Computed values

Within LDA, the (111) surface of Ag2Ru in Fm-3m (14.4 Å film) is found to have a magnetic moment of 0.61 μB per atom.

Within PBE, the (110) surface of NiCoFe2 in P4/mmm (4.1 Å film) is found to have a magnetic moment of 2.07 μB per atom.